Calculations on an O vacancy with added 2 H near the interface of SiO2 on the polar faces of 4H-SiC (3.1 Å from interface 1 on the amorphous SiO₂ side, Si-face (0001) 4H-SiC/SiO₂ interface) with DFT-HSE06 (remark: one site in one model; its depth differs with its charge; not checked against measurements) yield a binding energy (positive if bound) relative to 2 separate atoms of interstitial H 4.1 Å into the amorphous SiO2 (Fermi level at mid-gap of 4H-SiC) of 3.50 eV and a binding energy (positive if bound) relative to 2 separate atoms of interstitial H 4.1 Å into the amorphous SiO2 (Fermi level at the CBM of 4H-SiC) of 3.61 eV.